Within GFN1-xTB (tight binding), C in R-3m (+2.4% shear strain between [1-100] and [11-20]) (remark: doubtful: the cell may not be fully relaxed) is found to have an energy difference ΔE with respect to the unstrained lattice of 6.393 meV atom⁻¹ and a shear stress of 9.841 GPa.
Hf2Co6B in Fm-3m, no. 225 (+1.5% equibiaxial strain in (001), other strain components zero) was studied in GGA-PBEsol, where its energy difference ΔE with respect to the unstrained lattice equals 7.175 meV atom⁻¹ and its ⟨σ_∥⟩ (tension positive) equals 6.905 GPa.
Within GGA-PBEsol, Mn2Ge in P6_3/mmc, no. 194 (+2.25% equibiaxial strain in (0001)) is found to have an energy difference ΔE with respect to the unstrained lattice of 15.31 meV atom⁻¹ and a ⟨σ_∥⟩ (tension positive) of 8.813 GPa.
Within r²SCAN, Al4ZrTi2O12 in R-3 (+3% uniaxial strain along [11-20], other dimensions held) is found to have an energy difference ΔE with respect to the unstrained lattice of 10.46 meV atom⁻¹ and a uniaxial stress (tension positive) of 11.63 GPa.
TiSe5 in Cmcm (+1.2% biaxial strain in the (010) plane) was studied in rev-vdW-DF2, where its energy difference ΔE with respect to the unstrained lattice equals 2.632 meV atom⁻¹ and its ⟨σ_∥⟩ (tension positive) equals 1.502 GPa.
Within GFN1-xTB (tight binding), Pb3SnTe4 in C2/m (+1% biaxial strain in the (001) plane) is found to have an energy difference ΔE with respect to the unstrained lattice of 2.452 meV atom⁻¹ and a ⟨σ_∥⟩ (tension positive) of 1.349 GPa.
Within PET-OMAD-S+D3(BJ) (machine-learned potential), Rb4Te3Se in Pm (-3% biaxial strain in the (001) plane) is found to have an energy difference ΔE with respect to the unstrained lattice of 8.869 meV atom⁻¹ and a ⟨σ_∥⟩ (tension positive) of -1.568 GPa.
Within r²SCAN, In6GaAs6Sb in R3m, no. 160 (+3.6% equibiaxial strain in (0001), other strain components zero) is found to have an energy difference ΔE with respect to the unstrained lattice of 28.28 meV atom⁻¹ and a ⟨σ_∥⟩ (tension positive) of 4.075 GPa.
Within PET-OMAD-S (machine-learned potential), YAu2Zn5 in Immm (+1.5% biaxial strain in the (001) plane) is found to have an energy difference ΔE with respect to the unstrained lattice of 2.702 meV atom⁻¹ and a ⟨σ_∥⟩ (tension positive) of 1.642 GPa.
Mn5Pt in Cmmm, no. 65 (+2.25% shear, axes [001] and [100]) was studied in PET-OMat-S (machine-learned potential), where its energy difference ΔE with respect to the unstrained lattice equals 2.097 meV atom⁻¹ and its shear stress equals 2.336 GPa.
Within PET-OMat-S+D3(BJ) (machine-learned potential), ordered Hg0.75Zn0.25S0.5Se0.5 in Cmm2, no. 35 (-1% [100] uniaxial strain) is found to have an energy difference ΔE with respect to the unstrained lattice of 0.383 meV atom⁻¹ and a uniaxial stress (tension positive) of -0.468 GPa.
Ir2Co3PtAl2 in Pmmm (+1% biaxial strain in the (001) plane) was studied in PET-OMat-S (machine-learned potential), where its energy difference ΔE with respect to the unstrained lattice equals 1.699 meV atom⁻¹ and its ⟨σ_∥⟩ (tension positive) equals 1.992 GPa.
Within r²SCAN, Cd2Hg2ZnSe5 in I-4m2 (+1% uniaxial strain along [001]) is found to have an energy difference ΔE with respect to the unstrained lattice of 0.256 meV atom⁻¹ and a uniaxial stress (tension positive) of 0.299 GPa.
Sc3S2 in R-3m, no. 166 (-4.5% equibiaxial strain in (10-10), other strain components zero) was studied in PET-OMAD-S (machine-learned potential), where its energy difference ΔE with respect to the unstrained lattice equals 54.44 meV atom⁻¹ and its ⟨σ_∥⟩ (tension positive) equals -11.43 GPa.
Sc2TiO in P6_3/mmc, no. 194 (-1% equibiaxial strain in (0001)) was studied in SevenNet-l3i5 (machine-learned potential), where its energy difference ΔE with respect to the unstrained lattice equals 2.142 meV atom⁻¹ and its ⟨σ_∥⟩ (tension positive) equals -2.242 GPa.
Within PET-OMat-S (machine-learned potential), SiCoGe in Pnma, no. 62 (+2% [010] uniaxial strain) is found to have an energy difference ΔE with respect to the unstrained lattice of 2.231 meV atom⁻¹ and a uniaxial stress (tension positive) of 2.256 GPa.